Task: estimate the rev-vdW-DF2 result for the B_Ni defect 0.5 Å beneath the Ni/Si-terminated (111) surface of NiSi (off-site relaxation of B, indices for a cell with b < a < c) (remark: this method missed its lab check on pure metals).
Answer: substitution energy (B taken from gaseous BH3 minus 3/2 H2, Ni returned to ferromagnetic solid Ni) 0.73 eV and segregation energy (from the like site 4.0 Å deep, negative if this site is favored) -0.72 eV

Task: estimate the rev-vdW-DF2 result for Sb in place of one Co atom 3.0 Å below the Co/Si-terminated CoSi(100) surface (remark: this method missed its lab check on pure metals; the clean slab may be magnetic; run without spin, though it may be magnetic; metastable, as a structure with a displaced host atom lies over 1 eV lower).
Answer: substitution energy (Sb taken from gaseous SbH3 minus 3/2 H2, Co returned to ferromagnetic solid Co) 3.14 eV

Task: estimate the rev-vdW-DF2 result for the Al/Ni-terminated (110) face of NiAl with one palladium atom substituted at a top-layer aluminum site (remark: this method missed its lab check on pure metals).
Answer: substitution energy (Pd taken from solid Pd, Al returned to solid Al) 0.94 eV and segregation energy (from the like site 4.2 Å deep, negative if this site is favored) 0.15 eV

Task: estimate the RPBE on rescaled rev-vdW-DF2 geometries result for Cu in place of one Si atom 4.5 Å below the Si-terminated hexagonal MoSi2(10-11) surface (remark: the same calculation in rev-vdW-DF2 missed its lab check on pure metals).
Answer: substitution energy (Cu taken from solid Cu, Si returned to solid Si) 1.13 eV

Q: What does rev-vdW-DF2 give for Sn-doped W(100) (one substitutional dopant, site 4.6 Å below the surface) (remark: this method missed its lab check on pure metals)?
A: The substitution energy (Sn taken from solid α-Sn, W returned to solid W) is 2.14 eV.

Q: What does rev-vdW-DF2 give for Ga in place of one Ir atom 2.2 Å below the Ir(111) surface (remark: this method missed its lab check on pure metals)?
A: The substitution energy (Ga taken from gaseous GaH3 minus 3/2 H2, Ir returned to solid Ir) is -2.00 eV and the segregation energy (from the like site 4.4 Å deep, negative if this site is favored) is -0.40 eV.

Task: estimate the BEEF-vdW on rescaled rev-vdW-DF2 geometries result for zinc incorporated at one Si lattice site 0.4 Å beneath the NbSi2(10-12) surface (Si-terminated) (remark: the same calculation in rev-vdW-DF2 missed its lab check on pure metals).
Answer: substitution energy (Zn taken from solid Zn, Si returned to solid Si) 0.62 eV and segregation energy (from the like site 4.1 Å deep, negative if this site is favored) -0.58 eV

Task: estimate the BEEF-vdW on rescaled rev-vdW-DF2 geometries result for Ru in place of one Ti atom 1.0 Å below the Si-terminated C54-TiSi2(111) surface (axes a < b < c) (remark: the same calculation in rev-vdW-DF2 missed its lab check on pure metals; the clean surface is partly reconstructed).
Answer: substitution energy (Ru taken from solid Ru, Ti returned to solid Ti) -0.16 eV and segregation energy (from the like site 4.7 Å deep, negative if this site is favored) -0.75 eV